Computed values

initially bare Rh(100), after adsorbing 10.5 Cl per nm², reaction 1/2 Cl2(g) → Cl(surface), 1.15 nm² cell
functional: RPBE//r²SCAN+rVV10
remark: r2SCAN+rVV10 missed its lab check; r2SCAN+rVV10's magnetism here may be an artefact
mean energy change of the reaction on going from zero to this coverage: -1.13 eV
avg. reaction energy, initial coverage 7.0 nm⁻², final coverage as stated: -0.31 eV